{"compound": "Au2 Ca3 Sr2", "space_group": "C2/m", "method": "r2SCAN", "bulk modulus [GPa]": 24}
{"compound": "Ca3NiSi3", "space_group": "C2/m", "method": "r2SCAN", "bulk modulus [GPa]": 55}
{"compound": "Ba2AgZn4Si3", "space_group": "P-4m2", "method": "r2SCAN", "bulk modulus [GPa]": 64}
{"compound": "Au1 Sc2 Zn1", "space_group": "P4/mmm", "method": "r2SCAN", "bulk modulus [GPa]": 100}
{"compound": "Ba2 Ga1 Te5 Y1", "space_group": "Cmc2₁", "method": "r2SCAN+rVV10", "bulk modulus [GPa]": 33}
{"compound": "Mg1 Mn1 Zn4", "space_group": "F4̄3m", "method": "r2SCAN", "bulk modulus [GPa]": 84}
{"compound": "Ga3 Pd4 Si1", "space_group": "R3", "method": "r2SCAN", "bulk modulus [GPa]": 147}
{"compound": "Al7 La2 Pd1", "space_group": "I4₁md", "method": "r2SCAN", "bulk modulus [GPa]": 82}